At the DFT (r2SCAN) level, Pb2HgSeTe2 [Imm2] shows a formation energy from the elements of -0.36 eV/atom. According to MACE-MPA-0 (machine-learned potential), Pb3As2O8 [C2/m] (remark: doubtful: it includes the strain energy of another functional's geometry) has a formation energy from the elements of -1.43 eV/atom. Experimentally, Pb3As2O8 (P21/c) has a formation enthalpy of -1780.2 kJ/mol (298 K). At the OFR2 level, Pt4NiCu5 [P4/mmm] (remark: doubtful: it includes the strain energy of another functional's geometry) shows a formation energy from the elements of -0.08 eV/atom. At the hybrid DFT (HSE06) level, In3GaN3Sb [Amm2] shows a formation energy from the elements of 0.23 eV/atom. At the r²SCAN+D3(BJ) level, GaSCl [Amm2] shows a formation energy from the elements of -0.91 eV/atom. At the DFT-PBEsol level, Ta4SnC2S [P-6m2] shows a formation energy from the elements of -0.63 eV/atom. At the PET-MAD-S 1.6 (machine-learned potential) level, Sc2Sn3 [Immm] shows a formation energy from the elements of -0.49 eV/atom. At the DFT (r2SCAN) level, Cs2AgSnBr5Cl [I4mm] shows a formation energy from the elements of -1.43 eV/atom. At the DFT (r2SCAN) level, SrCaCuP2 [Cmc21] shows a formation energy from the elements of -0.97 eV/atom. At the AM05 level, CaPdGe [P21/c] (remark: doubtful: it includes the strain energy of another functional's geometry) shows a formation energy from the elements of -0.79 eV/atom. At the hybrid DFT (HSE06) level, Hg3ZnSTeSe2 [Amm2] shows a formation energy from the elements of -0.35 eV/atom. At the r²SCAN+SOC level, BaBi2 [C2/m] shows a formation energy from the elements of -0.73 eV/atom. According to hybrid DFT (HSE06), HfZr5O6 [P-62m] has a formation energy from the elements of -2.77 eV/atom. At the rev-vdW-DF2 level, VMo3Se6Te2 [P3m1] shows a formation energy from the elements of -0.57 eV/atom. According to SevenNet-0 (machine-learned potential), CuFe3Ni3 [R3m] has a formation energy from the elements of 0.04 eV/atom. According to DFT-PBEsol, TaCoP [Pnma] has a formation energy from the elements of -0.94 eV/atom. At the SCAN+rVV10 level, FrCsPtH2 [P4/mmm] shows a formation energy from the elements of -0.39 eV/atom. At the DFT-PBEsol level, CsPbCO3F [P-6m2] shows a formation energy from the elements of -1.85 eV/atom. According to DFT (r2SCAN), Sc2InGaO6 [R-3] (R-3 order with 33% unlike pairs) has a formation energy from the elements of -2.83 eV/atom. At the rVV10 level, VMoS4 [C2/m] shows a formation energy from the elements of -0.96 eV/atom. According to optB88-vdW, Nb3TiSi2Sn2 [P-3m1] (ordered, space group P-3m1, 5% unlike pairs) (remark: doubtful: it includes the strain energy of another functional's geometry) has a formation energy from the elements of -0.20 eV/atom. According to SevenNet-0 (machine-learned potential), Co5NiCu [I4mm] has a formation energy from the elements of 0.04 eV/atom. According to PET-OMAD-S (machine-learned potential), W2IrRh3Al2 [Cmmm] has a formation energy from the elements of -0.60 eV/atom. At the DFT (r2SCAN) level, Sc4Pd3Zn [P4/mmm] shows a formation energy from the elements of -0.82 eV/atom. According to rVV10, Pb3Sn2Se2Te3 [C2/m] (remark: doubtful: it includes the strain energy of another functional's geometry) has a formation energy from the elements of -0.40 eV/atom. According to MACE-MPA-0 (machine-learned potential), ordered TaW0.2Mo0.8 [P4/mmm] has a formation energy from the elements of -0.17 eV/atom. At the DFT-PBEsol level, ZnPb3S3Se [R3m] shows a formation energy from the elements of -0.48 eV/atom. At the hybrid DFT (HSE06) level, Ga2Al4As5P [P3m1] (remark: doubtful: it includes the strain energy of another functional's geometry) shows a formation energy from the elements of -0.58 eV/atom. At the DFT (r2SCAN) level, MgCuSTe [P4/mmm] shows a formation energy from the elements of -0.65 eV/atom. According to BEEF-vdW, Ti2VMoSe8 [Pmm2] (remark: doubtful: it includes the strain energy of another functional's geometry) has a formation energy from the elements of -0.78 eV/atom. According to DFT-PBEsol, Hf4Co3Au [Pm] has a formation energy from the elements of -0.41 eV/atom. According to hybrid DFT (HSE06), B2 TiNi (remark: doubtful: it includes the strain energy of another functional's geometry) has a formation energy from the elements of -0.27 eV/atom. In experiments on it, the formation enthalpy is -67 kJ/mol (B2).